DFT results

We ran r2SCAN+rVV10 on Mg<sub>2</sub>Al<sub>2</sub>S<sub>5</sub> in #164 and found that its E<sub>b</sub> (hydrogenic donor) is 138.3 meV, its donor Bohr radius is 6.1 Å and its static relative permittivity ε<sub>r</sub> screening a point charge is 8.5.
We ran r2SCAN meta-GGA on LiInS<sub>2</sub> in #33 and found that its E<sub>b</sub> (hydrogenic donor) is 93.5 meV, its donor Bohr radius is 10.3 Å and its static relative permittivity ε<sub>r</sub> screening a point charge is 7.5.
When Ag<sub>2</sub>S<sub>3</sub> in #43 is calculated with r2SCAN meta-GGA, the E<sub>b</sub> (hydrogenic donor) is 142.3 meV, the donor Bohr radius is 6.0 Å and the static relative permittivity ε<sub>r</sub> screening a point charge is 8.6.
We ran r2SCAN+rVV10 on ordered Cd<sub>0.2</sub>Zn<sub>0.8</sub>Se in #119 and found that its E<sub>b</sub> (hydrogenic donor) is 18.9 meV, its donor Bohr radius is 39.9 Å and its static relative permittivity ε<sub>r</sub> screening a point charge is 9.5.
When Ba2Ca2Bi2S in I4/mmm is calculated with r2SCAN+rVV10, the E<sub>b</sub> (hydrogenic donor) is 8.3 meV, the donor Bohr radius is 36.4 Å and the static relative permittivity ε<sub>r</sub> screening a point charge is 23.3.
We ran r2SCAN+rVV10 on defect chalcopyrite ZnIn<sub>2</sub>Se<sub>4</sub> and found that its E<sub>b</sub> (hydrogenic donor) is 19.9 meV, its donor Bohr radius is 35.5 Å and its static relative permittivity ε<sub>r</sub> screening a point charge is 10.2.
We ran r2SCAN meta-GGA on chalcopyrite BeGeAs<sub>2</sub> and found that its E<sub>b</sub> (hydrogenic donor) is 30.6 meV, its donor Bohr radius is 19.2 Å and its static relative permittivity ε<sub>r</sub> screening a point charge is 12.2.
When ordered CdSe<sub>0.8</sub>S<sub>0.2</sub> in #119 is calculated with r2SCAN meta-GGA, the E<sub>b</sub> (hydrogenic donor) is 15.4 meV, the donor Bohr radius is 46.9 Å and the static relative permittivity ε<sub>r</sub> screening a point charge is 9.9.
When ZnInAsTe in #31 is calculated with r2SCAN+rVV10, the E<sub>b</sub> (hydrogenic donor) is 5.2 meV, the donor Bohr radius is 108.4 Å and the static relative permittivity ε<sub>r</sub> screening a point charge is 12.7.
When ordered ZnTe<sub>0.25</sub>Se<sub>0.75</sub> in #215 is calculated with r2SCAN+rVV10, the E<sub>b</sub> (hydrogenic donor) is 19.5 meV, the donor Bohr radius is 38.0 Å and the static relative permittivity ε<sub>r</sub> screening a point charge is 9.7.
We ran r2SCAN+rVV10 on ordered In<sub>0.875</sub>Ga<sub>0.125</sub>P in #216 and found that its E<sub>b</sub> (hydrogenic donor) is 8.0 meV, its donor Bohr radius is 72.0 Å and its static relative permittivity ε<sub>r</sub> screening a point charge is 12.5.
When Mg<sub>3</sub>TeO<sub>6</sub> in #148 is calculated with r2SCAN meta-GGA, the E<sub>b</sub> (hydrogenic donor) is 115.1 meV, the donor Bohr radius is 7.4 Å and the static relative permittivity ε<sub>r</sub> screening a point charge is 8.5.